When a surface Y atom (bonded to 4 O and 2 F; 0.9 Å below the surface's top heavy atom) of fluorinated bixbyite Y2O3(111), with 9.3 F per nm² is calculated with PBEsol ΔSCF on r2SCAN+rVV10 geometries (remark: its lab check passed, but had no case like this; one of several forms of this termination; less sure for a transition metal in a compound), the core-level Y 3d5/2 binding-energy shift (relative to the substrate's own line) is 1.15 eV.